DFT results

When Tl2ZnGeTe4 (I-42m) is calculated with r2SCAN+rVV10, the field gradient Vzz (Tl) is -3.90 ×10²¹ V/m², the field gradient's asymmetry (Tl) is 0.38, the field gradient Vzz (Zn) is -0.57 ×10²¹ V/m², the field gradient's asymmetry (Zn) is 0.00, the quadrupole coupling size (Zn) is 1.68 MHz and the highest NQR line (Zn) is 0.504 MHz.
When YCu (Cmcm, orthorhombic) is calculated with r²SCAN, the mean Bader charge (Y) is 1.49 e and the mean Bader charge (Cu) is -1.49 e.